compound & theory & ΔEv (BaZnO2 relative to PdSe2) [eV] \\
\hline
BaZnO2(01-12)/PdSe2(001) & r2SCAN+rVV10 with HSE06 band edges & -1.99 \\